First-principles data

AsSeS (P21) by hybrid DFT (HSE06) → theoretical smallest direct gap 2.23 eV, theoretical band gap with SOC 1.91 eV
NbBr3F6 (P-1) by hybrid DFT (HSE06) → theoretical smallest direct gap 3.01 eV, theoretical band gap with SOC 2.95 eV